[r2SCAN molecular dynamics] initially clean GaAs(110) with 3.0 Cl atoms added per nm², recoil ejection of GaCl from the surface, GaCl with its shared ligands kicked outward normal to the surface, its Ga bonded to 3 surface As atoms and its Cl atoms making 1 bonds to surface Ga, Ga 1.91 Å under the uppermost atom, 1.35 nm², 0 K (remark: not checked against measurements): outward kinetic energy left to the GaCl once it has escaped (estimated after a recoil of 5.882 eV) = 0.08 eV, outward kinetic energy left to the GaCl once it has escaped (estimated after a recoil of 6.205 eV) = 0.31 eV, outward kinetic energy left to the GaCl once it has escaped (estimated after a recoil of 7.131 eV) = 1.37 eV
[r2SCAN] amorphous indium-zinc oxide (1:3 In:Zn), Zn atom (bonded to 4 O; to 5 O without the defect; 3.76 Å from the defect) at interstitial H (charge -1; as H on metal; nearest metals Zn at 1.6 Å, Zn at 1.7 Å, Zn at 2.0 Å, Zn at 2.6 Å and Zn at 3.4 Å) (remark: not checked against measurements; a learned potential made the glass; usually not the lowest form at this charge; without the cell's charged background, about 0.2 eV higher per unit of positive charge; with the core hole its sign may differ): initial-state Zn 1s binding-energy shift (relative to its element's mean in the defect-free film) = -0.15 eV, initial-state Zn 1s binding-energy shift (relative to the same atom without the defect) = 0.29 eV